Calculated properties

Hf<sub>2</sub>SnVSe<sub>8</sub> (space group P3m1, trigonal) | r2SCAN meta-GGA (remark: doubtful: it includes the strain energy of another functional's geometry) | formation energy from the elements -1.06 eV per atom
Pb6S5Se (space group C2/m) | DFT-LDA (remark: doubtful: it includes the strain energy of another functional's geometry) | formation energy from the elements -0.58 eV per atom
Pb<sub>2</sub>Sb<sub>2</sub>O<sub>4</sub>IBr (space group Pm, monoclinic) | DD-PBE0+SOC | theoretical band gap 3.33 eV
Pb<sub>5</sub>SSe<sub>4</sub> (space group C2/m, monoclinic) | r2SCAN+rVV10 | theoretical direct gap E<sub>g</sub>,dir 0.568 eV
RuCo<sub>5</sub> (space group Cmmm, orthorhombic) | DFT (PBEsol) | magnetic moment per atom 1.03 Bohr magnetons per atom
Cs2HfCl2I4 (space group C2/m) | DFT (PBEsol) | cell volume per atom 38.8 Å3/atom
Ba<sub>2</sub>AuBi (space group Fm-3m, cubic) | GAM | formation energy from the elements -0.64 eV per atom
TiNbRu<sub>3</sub>Ga (space group Amm2, orthorhombic) | DFT (PBEsol) | cell volume per atom 14.3 Å3/atom
tetragonal PbSnZnBeAs₄ (space group I-4) | r2SCAN meta-GGA | lattice parameter along the a axis 5.778 Å | lattice parameter c 11.65 Å | ρ<sub>calc</sub> 5.978 g cm⁻³ | mean nearest-neighbour (NN) spacing 2.398 Å
Ba3La4O9 (space group R32) | DFT-LDA | hole effective mass m<sub>h</sub>* harmonically averaged over directions 2.162 m_0
Sn<sub>2</sub>Si<sub>3</sub>C<sub>3</sub> (space group Pm, monoclinic), (100) in-plane biaxial strain of +1%, no out-of-plane cell relaxation | DFT (PBEsol) | density of states within about 0.2 eV of the Fermi energy 0.194 states/eV per atom | elastic strain energy 2.268 meV atom⁻¹ | avg. in-plane stress (+ = tension) 2.335 GPa
La<sub>3</sub>O<sub>4</sub>Br (space group P4/mmm, tetragonal) | DFT (PBEsol) | bulk modulus 56 GPa